DFT results

Q: What does hybrid DFT (HSE06) give for a neutral zirconium monovacancy (V_Zr) (next to 2 C and 1 O) in orthorhombic Zr4CO (space group Pnc2, #30) (24-atom simulation cell, with respect to the elemental phases) (remark: doubtful: it includes the strain energy of another functional's geometry)?
A: The defect formation energy is 4.2 eV.

Q: What does r2SCAN+D4 give for a neutral Ga-on-Al antisite in In2GaAl2N5 (space group I-4m2) (50-atom cell, from the pure elements)?
A: The defect formation energy is 1.9 eV.